Calculated properties

orthorhombic Sc$_2$InF$_7$ (space group Cmmm, orthorhombic), neutral vacant fluorine site (site 2 of 3), 30-atom simulation cell | HISS (remark: doubtful) | theoretical largest E$_g$ near the Fermi energy: 2.739 eV
rhombohedral NaBiZr$_2$O$_6$ (space group R3, rhombohedral) | DFT (LDA) | theoretical largest E$_g$ near the Fermi energy: 3.320 eV | theoretical energy of the lowest unoccupied state relative to the highest occupied state: 3.320 eV
Hf4SnS3Se7 (space group P3m1), P substituting for Se (site 1 of 7), 4.76% P | HSE06+D3(BJ) | theoretical largest E$_g$ near the Fermi energy: 0.568 eV | theoretical energy of the lowest unoccupied state relative to the highest occupied state: 0.000 eV
monoclinic SnHfGe$_2$O$_7$ (space group C2, monoclinic) | HISS | theoretical largest E$_g$ near the Fermi energy: 4.490 eV | theoretical energy of the lowest unoccupied state relative to the highest occupied state: 4.490 eV